DFT results

At the r2SCAN on HSE06 geometries level, a nearest-neighbor P_C–Mg_Si pair in 4H-SiC [P6_3mc] (4H polytype, charge +1, spin 1, on the quasi-cubic site of C and the quasi-cubic site of Si, about Cs symmetry, nucleus: Si with 4 C at 1.85 to 1.88 Å, 1.85 Å from the atom with the most spin, mean of 2 alike, the lower in isotropic coupling's size of 2 such) (remark: the isotropic part lacks core polarization) shows a ²⁹Si isotropic hyperfine coupling constant of 13.7 MHz and an axial spin-dipolar term b of the ²⁹Si A-tensor (A∥ = a_iso + 2b) of -0.20 MHz.